DFT results

Task: estimate the r²SCAN+rVV10//rev-vdW-DF2 result for a layer of Br atoms on the Al-terminated (110) facet of D0₂₃-type ZrAl3 (A = 1.47 nm²) (remark: not checked against measurements).
Answer: adsorbate formation energy averaged over the layer, 9.5 nm⁻², with the chemical potential set by Br2(g) -1.90 eV and adsorbate formation energy averaged over the layer, 10.2 nm⁻², with the chemical potential set by Br2(g) -1.84 eV

Task: estimate the RPBE//rev-vdW-DF2 result for an adlayer of atomic I on Al/Cu-terminated θ-CuAl2(101) (1.41 nm² cell) (remark: not checked against measurements; the surface itself rearranges).
Answer: adsorbate formation energy averaged over the layer, 5.7 nm⁻², with the chemical potential set by I2(g) -1.17 eV and adsorbate formation energy averaged over the layer, 7.1 nm⁻², with the chemical potential set by I2(g) -0.93 eV

Q: What does optB88-vdW//rev-vdW-DF2 give for N/Ir(100) adlayer system with atomic N (A = 1.19 nm²)?
A: The adsorbate formation energy averaged over the layer, 0.8 nm⁻², with the chemical potential set by N2(g) is -0.12 eV, the adsorbate formation energy averaged over the layer, 5.0 nm⁻², with the chemical potential set by N2(g) is -0.19 eV and the adsorbate formation energy averaged over the layer, 6.7 nm⁻², with the chemical potential set by N2(g) is -0.17 eV.

Q: What does rev-vdW-DF2 give for Si/Rh(100) adlayer system with atomic Si (A = 1.16 nm²)?
A: The mean formation energy per adsorbate at 0.9 per nm², against SiH4(g) and H2(g) is -2.27 eV, the mean formation energy per adsorbate at 2.6 per nm², against SiH4(g) and H2(g) is -2.26 eV, the mean formation energy per adsorbate at 5.2 per nm², against SiH4(g) and H2(g) is -2.19 eV, the mean formation energy per adsorbate at 7.7 per nm², against SiH4(g) and H2(g) is -1.98 eV, the mean formation energy per adsorbate at 13.8 per nm², against SiH4(g) and H2(g) is -1.35 eV and the mean formation energy per adsorbate at 17.2 per nm², against SiH4(g) and H2(g) is -1.14 eV.

Q: What does RPBE//rev-vdW-DF2 give for a layer of adsorbed CHC on the Al/Cu-terminated (001) facet of η2-CuAl (lattice axes ordered b < c < a) (A = 1.23 nm²) (remark: not checked against measurements; the surface itself rearranges; at best metastable in rev-vdW-DF2; may be far too high, as forms that rebuild the surface were set aside)?
A: The mean formation energy per adsorbate at 12.2 per nm², against CH4(g) and H2(g) is 4.74 eV.